## RuTeSe (Pmn2₁)
HSE06 results
theoretical energy gap: 1.23 eV

## HfTiSe4 (Cmmm)
LAK results
theoretical energy gap: 0.00 eV

## Na2Au (I4/mcm)
rSCAN results
theoretical energy gap: 0.00 eV

## ScInAlGaO6 (R3), -0.75% biaxial strain in the (0001) plane
vdW-DF results
theoretical energy gap: 3.37 eV